N on O's site in amorphous InGaZnO4 of low density (4.75 g/cm³) (at an O site originally bonded to Ga at 1.83 Å, Ga at 1.85 Å, Zn at 1.90 Å, Fermi level at the conduction band minimum, against ½N2 and ½O2) was studied in HSE06 (relaxed in HSE06) (remark: a learned potential made the glass; not checked against measurements, and a related check on crystals missed; one site in one model; includes a lasting rearrangement of the glass), where its formation energy (charge +1) equals 6.17 eV.

Ru(CO)2 adsorbed on Ru(0001) precovered with 3.9 N per nm² (1.02 nm² cell) was studied in RPBE//rev-vdW-DF2 (remark: the same calculation in rev-vdW-DF2 missed its lab check on clean surfaces; the search may have missed a lower arrangement of the layer), where its formation energy (against Ru(s), CH4(g), H2O(g) and H2(g)) equals 3.83 eV and its change in adsorption energy from the clean surface (positive if weaker) equals 0.01 eV.

Within HSE06 (relaxed in HSE06), O_i defect in amorphous In-Ga-Zn oxide, cation ratio In:Ga:Zn = 1:1:2 (at a site where it rests at charge 0 as a peroxide ion, with O bonded to Ga at 2.14 Å, Zn at 2.16 Å, In at 2.22 Å, and O bonded to Ga at 1.91 Å, Zn at 2.10 Å, Zn at 2.11 Å, Fermi level at the conduction band minimum, against ½O2) (remark: a learned potential made the glass; not checked against measurements, and a related check on crystals missed; one site in one model) is found to have a formation energy (charge 0) of 1.20 eV, a formation energy (charge -1) of 0.70 eV and a formation energy (charge -2) of -0.59 eV.

cyclo-C(CHCH)CCHCHCHCH adsorbed on Mo(321) was studied in optB88-vdW//rev-vdW-DF2 (remark: the same calculation in rev-vdW-DF2 missed its lab check), where its formation energy (against CH4(g) and H2(g)) equals 6.39 eV.

CHCHCH on the mixed hafnium/nitrogen-terminated HfN (100) surface was studied in rev-vdW-DF2 (remark: this method missed its lab check; the program warned about an electronic state), where its formation energy (against CH4(g) and H2(g)) equals 3.26 eV.

Within r²SCAN+rVV10//rev-vdW-DF2, AlH(N(CH3)2) adsorbed on Al-terminated θ-CuAl2(001) (remark: the same calculation in rev-vdW-DF2 missed its lab check) is found to have a formation energy (against Al(s), CH4(g), NH3(g) and H2(g)) of 0.62 eV.

Within r²SCAN, one H2O inserted into the amorphous In2O3 network as either an intact molecule or a pair of hydroxyls (at a site beside a void where it rests at charge 0 as two hydroxyls, with O bonded to In at 2.14 Å, In at 2.21 Å, In at 2.64 Å, and O bonded to In at 2.25 Å, In at 2.29 Å, In at 2.30 Å, Fermi level at the conduction band minimum, against water vapour) (remark: a learned potential made the glass; not checked against measurements, and a related check on crystals missed; without dispersion; one site in one model; includes a lasting rearrangement of the glass) is found to have a formation energy (charge 0) of -1.75 eV.

Within r²SCAN+rVV10//rev-vdW-DF2, atomic Al adsorbed on Rh(111) precovered with 11.9 AlF per nm² (1.01 nm² cell) (remark: the same calculation in rev-vdW-DF2 missed its lab check on clean surfaces; the layer rearranges into a higher form than its reference, and a lower one may exist; the search may have missed a lower arrangement of the layer; the slab's lower magnetic state isn't used) is found to have a formation energy (against Al(s)) of 0.99 eV and a change in adsorption energy from the clean surface (positive if weaker) of 2.06 eV.

CH3CCH3 on the mixed cobalt/silicon-terminated CoSi (100) surface was studied in rev-vdW-DF2 (remark: this method missed its lab check), where its formation energy (against CH4(g) and H2(g)) equals 1.82 eV.

SiCl2OC(CH3)(CHC(CH3)(O))/NiSi2(111) (Si-terminated) was studied in optB88-vdW//rev-vdW-DF2 (remark: the same calculation in rev-vdW-DF2 missed its lab check), where its formation energy (against CH4(g), H2O(g), SiH4(g), HCl(g) and H2(g)) equals 0.82 eV.

Within DD-PBE0, O_i defect in amorphous In-Ga-Zn oxide, cation ratio In:Ga:Zn = 4:1:1 (Fermi level at the CBM, chemical potential set by ½O2, site forming a peroxide-type O–O dimer in the 0 charge state, one atom with bond lengths of 2.01 Å to Zn and 2.21 and 2.65 Å to In, the other 2.20 and 2.26 Å to In) (remark: a learned potential made the glass; not checked against measurements, and a related check on crystals missed; one site in one model) is found to have a formation energy (charge -2) of -1.04 eV.

Within HISS, N on O's site in amorphous In-Ga-Zn oxide (In:Ga:Zn = 2:1:1) (at an O site originally bonded to Ga at 1.86 Å, Ga at 1.90 Å, In at 2.05 Å, Fermi level at the conduction band minimum, against ½N2 and ½O2) (remark: a learned potential made the glass; not checked against measurements, and a related check on crystals missed; a single hole may be bound too weakly; one site in one model) is found to have a formation energy (charge 0) of 4.42 eV.